Calculated properties

Crystal & Symmetry & System & Functional & Remark & Result \\
\hline
tetragonal FeRu$_{6}$W & P4/mmm, No. 123 & shear strain of +2.25% between the [001] and [110] directions & HSE06 & not the ground state & density of states within about 0.4 eV of the Fermi level 0.834 states/eV per atom; largest spin moment on one atom 3.418 μB \\
wurtzite-derived N$_{3}$PZn$_{2}$ & - & - & r2SCAN & - & volume 10.4 Å³ per atom \\
B2 TiRu & Pm-3m & +1.5% uniaxial strain along [111], other dimensions held & MACE-MPA-0 (machine-learned potential) & - & energy relative to the unstrained cell 3.296 meV/atom; uniaxial stress, positive in tension 4.700 GPa \\
CaV2O4 & Fd-3m & - & PBEsol & doubtful: the cell is unstable against strain in DFT & elastic constant C11 160.4 GPa; elastic constant C12 172.8 GPa; elastic constant C44 38.38 GPa \\